compound & symmetry & theory & electron band mass [m0] \\
\hline
Ba$_{2}$LaAcO$_{4}$Br$_{2}$ & Amm2 & r2SCAN+rVV10 & 0.49 \\